r²SCAN predicts that Li4Sc2Si2O9 (P1) has a net magnetization of 0.00 μ_B/atom. r²SCAN gives ThTi2O6 (C2/m) a net magnetization of 0.00 μ_B/atom. rev-vdW-DF2 predicts that PtTeSe (P3m1) has a net magnetization of 0.00 μ_B/atom. r²SCAN gives YMgIn (P-62m) a net magnetization of 0.00 μ_B/atom. r²SCAN gives tetragonal Br₂Sr₇Tl₆ (No. 139) a net magnetization of 0.00 μ_B/atom. GGA-PBEsol predicts that trigonal CHf₄N₂S₂ (No. 164) has a net magnetization of 0.00 μ_B/atom. r²SCAN+rVV10 predicts that tetragonal K₂NaO₄P (No. 121) has a net magnetization of 0.00 μ_B/atom. r²SCAN+rVV10 predicts that tetragonal Cl₆CrCs₂Sn (No. 139) (remark: the magnetic order is undecided) has a net magnetization of 0.40 μ_B/atom.